Computed values

Calculations on holes in B2S3 (space group P21/c) with r²SCAN with spin–orbit coupling yield a highest power factor over relaxation time (300 K) of 4.4 ×10¹⁰ W/(m K² s), a highest power factor over relaxation time (600 K) of 7.8 ×10¹⁰ W/(m K² s) and a highest power factor over relaxation time (900 K) of 13 ×10¹⁰ W/(m K² s). Calculations on weberite-type Ag2F7FeZn with r²SCAN with spin–orbit coupling yield a magnetic anisotropy constant of 0.0052 MJ/m³ and a magnetic anisotropy energy of 0.0048 meV per magnetic atom. With r²SCAN with spin–orbit coupling, we obtain for F6FeSc (space group R-3, rhombohedral) an orbital moments (spins along c, Fe) of 0.010 μB and an orbital moments (spins along a, Fe) of 0.011 μB. With r²SCAN with HSE06 band edges, we obtain for substitutional vanadium on the copper site in CuFSSr (space group P4/nmm, tetragonal) (remark: further charges may be stable) a transition level above valence band (+2/+1) of 0.86 eV and a transition level below conduction band (+2/+1) of 2.01 eV. Calculations on Na2EuZnSb2 (space group Pmc21) with r²SCAN+U yield a Curie Weiss temperature of -2.0 K. With r²SCAN with spin–orbit coupling, we obtain for HfSe6Zr2 (space group P-3m1, trigonal) (remark: The undoped crystal's own electrons and holes change the coefficient by 10 μV/K or more up to 10¹⁸ per cm³ at 600 K and up to 10¹⁹ at 900 K, and the second set's often at heavier doping and lower temperature too. Those values hang on the gap, and on giving electrons and holes the same relaxation time. r2SCAN usually makes a gap too narrow. HSE06 gives these bands a gap of 0.82 eV) a undoped conductivity over relaxation time (c, 300 K) of 0.00016 ×10¹⁸ per Ω m s, a undoped conductivity over relaxation time (c, 600 K) of 0.055 ×10¹⁸ per Ω m s and a undoped conductivity over relaxation time (c, 900 K) of 0.46 ×10¹⁸ per Ω m s. With DFT (r2SCAN), we obtain for Be2(BO3)F (space group R-3c) (at 300 K) a frequency below which heat is carried in 100 nm grains (50%) of 205 cm-1 and a frequency below which heat is carried in 100 nm grains (90%) of 557 cm-1. With r²SCAN with spin–orbit coupling, we obtain for Fe3Ni4 (space group Immm, orthorhombic) a magnetic anisotropy constant of 0.11 MJ/m³, a magnetic anisotropy energy of 0.0078 meV per magnetic atom, a magnetic anisotropy field of 0.16 T, a magnetic hardness parameter of 0.22 and a bound on the energy product of 203 kJ/m³.